With PBEsol+U+V (U and V by linear response), we obtain for Li2FeSiO4 (I2_12_12_1) (element: Fe) a highest PBEsol+U+V on-site magnetic moment of 3.32 Bohr magnetons.

With PBEsol+U+V (U and V by linear response), we obtain for Li4V3O7 (P1) (element: V) a highest PBEsol+U+V on-site magnetic moment of 1.49 Bohr magnetons.

Calculations on MgMnWBr7 (P2/c) (element: W) with PBEsol+U+V (U and V by linear response) yield a highest PBEsol+U+V on-site magnetic moment of 4.56 Bohr magnetons.

Calculations on orthorhombic SrCuO2 (element: Cu) with PBEsol+U+V (U and V by linear response) yield a highest PBEsol+U+V on-site magnetic moment of 0.62 Bohr magnetons.